Simulation summary

## GaAs (F-43m), interstitial H at the extrinsic stacking fault on (111), charge +1, relative to its lowest site in the bulk on the polar fault's lower-energy side
r2SCAN (VASP) results
remark: not checked against measurements; uncertain by about 0.005 eV from the potential step across the fault
site energy at 8.2 Å from the fault center toward the cation face, next to 1 As: 0.003 eV
site energy E<sub>site</sub> for a position adjacent to 1 As and offset 9.3 Å from the middle of the fault toward the anion-polar face: 0.516 eV

## silicon (Fd-3m), As_Si at the (111) extrinsic stacking fault, q = 0, incl. its charge carrier as under heavy doping, this site minus the bulk site
r2SCAN (VASP) results
remark: not checked against measurements
E<sub>site</sub> at d = 1.2 Å from the fault center (cubic layer): 0.007 eV
site energy at 2.0 Å from the fault center (hexagonal stacking): 0.000 eV
site energy at 4.3 Å from the fault center (hexagonal stacking): -0.004 eV
E<sub>site</sub> at d = 5.1 Å from the fault center (cubic layer): -0.011 eV
E<sub>site</sub> at d = 13.8 Å from the fault center (cubic layer): 0.001 eV

## silicon carbide (F-43m), N_C at the ISF on the (111) plane, charge state +1, relative to its bulk site on the lower-energy side of the polar fault
PBEsol on rescaled r2SCAN geometries (VASP) results
remark: not checked against measurements; uncertain by about 0.01 eV from the potential step across the fault
site energy at 0.3 Å from the fault center toward the anion face (hexagonal stacking): 0.181 eV
E<sub>site</sub> at d = 2.2 Å from the fault center (cation-face side, hexagonal layer): 0.044 eV
relative energy of the site with local cubic stacking 4.7 Å from the fault midplane on the cation-face side: 0.007 eV

## GaP (F-43m), B on Ga's site at the intrinsic stacking fault on (111), charge 0, relative to its site in the bulk
HSE06 on r2SCAN geometries (VASP) results
remark: not checked against measurements
E<sub>site</sub> at d = 0.4 Å from the fault center (cation-face side, hexagonal layer): 0.044 eV
site energy at 2.8 Å from the fault center toward the anion face (hexagonal stacking): 0.063 eV
relative energy of the site with local cubic stacking 3.6 Å from the fault midplane on the cation-face side: -0.008 eV